{"formula": "Ag3RhSr4", "sg": "R-3m", "xc": "r²SCAN", "K_0 [GPa]": 36}